Compound  System  Method  Average transverse effective charge Z*$_T$ of Pr [e]  Average transverse effective charge Z*$_T$ of Hf [e]  Average transverse effective charge Z*$_T$ of O [e]
Pr-substituted m-phase HfO$_2$ (P21/c) with a Pr cation fraction of 6.25% and a compensating O-vacancy fraction of 1.56%  zero external stress, random alloy modelled by one Hf$_{30}$Pr$_2$O$_{63}$ SQS  r2SCAN+rVV10  4.16  5.11  -2.57